LDA predicts that Mg6SeS2Te3 (P-62m, hexagonal) has a cell volume per atom of 21.9 Å³/atom.